Compound	Space group	Case	measured	Theory	Remark	Result
VSeTe	No. 187	-	-	PBEsol	-	density of states N(E) averaged over approximately E_F ± 0.2 eV 0.657 states/eV per atom; spin polarization P close to the Fermi level -25.09 %; largest on-site spin moment 0.744 μ_B
Zn2NiPd	No. 123	-	-	LDA	-	density of states N(E) averaged over approximately E_F ± 0.2 eV 0.424 states/eV per atom; mean Fermi speed 5.734 10⁵ m/s
Pd2LuSi2	No. 139	-	-	PBEsol	-	density of states N(E) averaged over approximately E_F ± 0.2 eV 0.500 states/eV per atom
AgTlSe	No. 123	at 15 GPa	-	PW91	-	density of states N(E) averaged over approximately E_F ± 0.2 eV 0.370 states/eV per atom
GaAlCO	P3m1	+3.6% uniaxial strain along [0001], other dimensions held	-	LAK	-	density of states N(E) averaged over approximately E_F ± 0.2 eV 0.053 states/eV per atom
SnPb2Ge	No. 115	-1% uniaxial strain along [110]	-	LAK	-	density of states N(E) averaged over approximately E_F ± 0.2 eV 0.203 states/eV per atom; mean Fermi speed 6.349 10⁵ m/s; E_strain 0.277 meV atom⁻¹; stress along the uniaxial loading direction (positive for tension) -0.257 GPa
AuTe2Cl	No. 63	at 2 GPa	-	r2SCAN	doubtful	density of states N(E) averaged over approximately E_F ± 0.2 eV 0.068 states/eV per atom
PbGeCTe	No. 156	on the lattice of PbGeCSe	-	LDA	-	density of states N(E) averaged over approximately E_F ± 0.2 eV 0.227 states/eV per atom; mean Fermi speed 12.39 10⁵ m/s
BaTaO3	Pm-3m	-	-	r2SCAN	-	density of states N(E) averaged over approximately E_F ± 0.2 eV 0.233 states/eV per atom
NiTiGeSi	No. 31	+4.5% shear strain between [001] and [100]	-	PBE	-	density of states N(E) averaged over approximately E_F ± 0.2 eV 0.334 states/eV per atom; E_strain 2.532 meV atom⁻¹; τ_shear 1.332 GPa
dimanganese phosphide	No. 189	-	ordered moment 0.02 μB (hexagonal, for Mn, 4.2 K, Mn I site)	PBE	-	density of states N(E) averaged over approximately E_F ± 0.2 eV 0.856 states/eV per atom; spin polarization P close to the Fermi level 39.44 %; largest on-site spin moment 2.508 μ_B
Ga4As3Bi	No. 25	-	-	LAK	doubtful	density of states N(E) averaged over approximately E_F ± 0.2 eV 0.005 states/eV per atom
AuNaS2	No. 43	on the lattice of NaBiS2	-	PBEsol	-	density of states N(E) averaged over approximately E_F ± 0.2 eV 0.352 states/eV per atom
delta2-molybdenum mononitride	-	-	-	PBE	-	density of states N(E) averaged over approximately E_F ± 0.2 eV 0.488 states/eV per atom; mean Fermi speed 6.832 10⁵ m/s
TiNbSrBaO6	No. 47	-	-	LDA	-	density of states N(E) averaged over approximately E_F ± 0.2 eV 0.217 states/eV per atom
B20 nickel monosilicide	No. 198	-	-	LDA	-	density of states N(E) averaged over approximately E_F ± 0.2 eV 0.352 states/eV per atom